Within HSE, CdPb₃SSe₃ (Imm2, No. 44) (remark: doubtful) is found to have a CBM effective mass of 0.19 m0.
Ag₃AsSe₄ (Pmn2₁, No. 31) was studied in HLE17, where its CBM effective mass equals 0.17 m0.
SrPbSn2O6 (I-42m) was studied in HLE17, where its CBM effective mass equals 0.40 m0.
Within GGA-PBEsol, Pb₃Se₂SnTe₂ (Cm, No. 8) (remark: doubtful: the gap is so narrow that the bands may be inverted) is found to have a CBM effective mass of 0.10 m0.
Within r²SCAN, Hg₄Mg₂MnTe₈Zn (I4̄2m, No. 121) is found to have a CBM effective mass of 0.07 m0.
Within rMS-RPBEl, Cu₂HgS₂Se₂Si (Fmm2, No. 42) is found to have a CBM effective mass of 0.13 m0.
ordered AgZnAl₀.₅Ga₀.₅Se₃ (P1, No. 1) was studied in GGA-PBEsol (remark: doubtful: the gap is so narrow that the bands may be inverted), where its CBM effective mass equals 0.07 m0.
Bi₂SbScSe₆ (Cm, No. 8) was studied in r²SCAN-L, where its CBM effective mass equals 0.31 m0.